Simulation summary

Calculations on As substituting for P in Na2ThP2 (P-3m1) (1 in 18) with r2SCAN yield a lattice constant a of 4.391 Å, a lattice constant c of 7.393 Å, a mean distance from the doped site to its 7 nearest neighbours of 2.950 Å and a change in volume per atom of 0.451 %.
Calculations on Pd4Sn (Fdd2, orthorhombic) with r2SCAN yield a lattice constant a of 9.657 Å, a lattice constant b of 13.60 Å, a lattice constant c of 4.879 Å, a density of 11.29 g/cm³, a mean distance to the nearest neighbour of 2.692 Å and a shortest distance between two atoms of 2.677 Å.
With r2SCAN, we obtain for Al substituting for Zn in Cs2ZnP2Se6 (P-1) (1 in 4) a lattice constant a of 7.827 Å, a lattice constant b of 7.845 Å, a lattice constant c of 12.87 Å, a mean distance from the doped site to its 4 nearest neighbours of 2.412 Å and a change in volume per atom of 0.579 %.
Calculations on Pt3Ni7 (C2/m, monoclinic) with r2SCAN yield a lattice constant a of 13.18 Å, a lattice constant b of 3.665 Å, a lattice constant c of 5.150 Å, a density of 13.61 g/cm³, a mean distance to the nearest neighbour of 2.534 Å and a β of the conventional cell of 102.2 °.